DFT results

With PBEsol on HSE06 geometries, we obtain for the vacancy-tungsten pair (V$_{O}$–W$_{Hf}$) in ZrHfO$_{4}$ [Pc] (polar orthorhombic phase, Hf and Zr in alternate (001) planes, charge +1, spin 1/2, on the O site with 2 Hf and 2 Zr at a mean 2.19 Å, about C1 symmetry, nucleus: Zr with 7 O at 2.02 to 2.27 Å, 3.44 Å from the atom with the most spin) a net spin on the atom (in its Voronoi cell) of 0.013 electrons.
Calculations on the nitrogen-nitrogen pair (N$_{O}$–N$_{O}$) in monoclinic ZrO$_{2}$ (charge +2, spin 1, on the O site with 3 Zr at a mean 2.09 Å and the O site with 3 Zr at a mean 2.09 Å, about C1 symmetry, nucleus: N with 1 N at 1.26 Å and 2 Zr at 2.23 to 2.28 Å, part of the defect and with the most spin) with r2SCAN on HSE06 geometries (remark: the ground state is unsure) yield a net spin on the atom (in its Voronoi cell) of 0.821 electrons.
With DD-PBE0 on HSE06 geometries, we obtain for Ta on Si's site in 4H-SiC [P63mc] (4H polytype, charge -1, spin 1, on the quasi-cubic site of Si, about C3v symmetry, nucleus: C with 3 Si at 1.83 to 1.84 Å and 1 Ta at 2.07 Å, 2.07 Å from the atom with the most spin, mean of 3 alike) a net spin on the atom (in its Voronoi cell) of 0.064 electrons.
With r2SCAN on HSE06 geometries, we obtain for a substitutional cadmium impurity at the tin site in rutile SnO$_{2}$ [P4$_{2}$/mnm] (charge -1, spin 1/2, about C2h symmetry, nucleus: Sn with 6 O at 2.01 to 2.08 Å, 3.63 Å from the atom with the most spin, mean of 4 alike) a net spin on the atom (in its Voronoi cell) of 0.000 electrons.
Calculations on a substitutional manganese impurity at the lanthanum site in A-La$_{2}$O$_{3}$ (charge -1, spin 5/2, about C3v symmetry, nucleus: La with 7 O at 2.37 to 2.82 Å, 3.91 Å from the atom with the most spin, mean of 6 alike) with PBEsol on HSE06 geometries yield a net spin on the atom (in its Voronoi cell) of 0.007 electrons.
Calculations on La on Hf's site next to W on Hf's site in monoclinic HfO2 [P21/c] (charge -1, spin 1, about C1 symmetry, nucleus: Hf with 7 O at 2.04 to 2.24 Å, 3.49 Å from the atom with the most spin) with PBEsol on HSE06 geometries yield a net spin on the atom (in its Voronoi cell) of 0.006 electrons.
Calculations on Y on Zr's site next to Y on Zr's site in ZrSiO4 [I41/amd] (charge -1, spin 1/2, about Cs symmetry, nucleus: Si with 4 O at 1.58 to 1.68 Å, 1.68 Å from the atom with the most spin) with DFT-HSE06 yield a net spin on the atom (in its Voronoi cell) of -0.013 electrons, a net s spin on the atom (in its PAW sphere) of -0.004 electrons, a net p spin on the atom (in its PAW sphere) of -0.011 electrons and a net d spin on the atom (in its PAW sphere) of -0.002 electrons.
With DD-PBE0 on HSE06 geometries, we obtain for the hydrogen-vacancy pair (H$_{i}$–V$_{Ga}$) in cubic GaP (charge -1, spin 1/2, about Cs symmetry, nucleus: P with 3 Ga at 2.32 to 2.34 Å, 3.67 Å from the atom with the most spin, mean of 2 alike) a net spin on the atom (in its Voronoi cell) of 0.057 electrons.
With DFT-HSE06, we obtain for the titanium interstitial in Si-I (charge 0, spin 1, about C3v symmetry, nucleus: Si with 4 Si at 2.33 to 2.44 Å and 1 Ti at 2.43 Å, 2.43 Å from the atom with the most spin) (remark: the ground state is unsure) a net spin on the atom (in its Voronoi cell) of 0.028 electrons, a net s spin on the atom (in its PAW sphere) of -0.009 electrons, a net p spin on the atom (in its PAW sphere) of -0.009 electrons and a net d spin on the atom (in its PAW sphere) of 0.010 electrons.
Calculations on a substitutional gallium impurity at the phosphorus site in zinc-blende InP [F$\bar{4}$3m] (charge -1, spin 1/2, about C1 symmetry, nucleus: In with 3 P at 2.55 to 2.58 Å and 1 Ga at 2.68 Å, 2.68 Å from the atom with the most spin) with r2SCAN on HSE06 geometries yield a net spin on the atom (in its Voronoi cell) of 0.192 electrons.
With DFT-HSE06, we obtain for a substitutional platinum impurity at the aluminum site in alpha-Al$_{2}$O$_{3}$ (charge -1, spin 1, about C3 symmetry, nucleus: Pt with 6 O at 2.09 to 2.22 Å, part of the defect and with the most spin) a net spin on the atom (in its Voronoi cell) of 1.366 electrons, a net s spin on the atom (in its PAW sphere) of -0.002 electrons, a net p spin on the atom (in its PAW sphere) of 0.005 electrons and a net d spin on the atom (in its PAW sphere) of 1.366 electrons.